Computed values

α-cristobalite SiO2(101) with a single-silanol density of 4.9 × 10^14 cm⁻², etch step (*NH)(*O)2SiF + H2O(g) → (*O)2SiF(OH)···*NH2 (H2O adding across the Si-N back bond; NH in place of one of the site's O neighbours), simulation cell with a 1.63 nm² cross-section parallel to the surface; r²SCAN+rVV10; Bader charge of the reacting Si atom at the transition state: 3.34 e; Bader charge of the reacting N atom at the transition state: -1.86 e; Bader charge of the reacting O atom at the transition state: -1.31 e; Bader charge of the reacting H atom at the transition state: 0.57 e
F/NH-terminated β-Si3N4(0001) (6.0 F/nm², 6.0 NH/nm²), ligand transfer F* + AlCl(CH3)2 → CH3* + AlFCl(CH3), which hands CH3 to a top Si atom (originally bonded to 3 N and 1 F), simulation cell with a 1.50 nm² cross-section parallel to the surface; r²SCAN+rVV10; Bader charge of the reacting Si atom at the transition state: 3.15 e; Bader charge of the reacting F atom at the transition state: -0.93 e; Bader charge of the reacting Al atom at the transition state: 2.46 e; Bader charge of the reacting C atom at the transition state: -0.81 e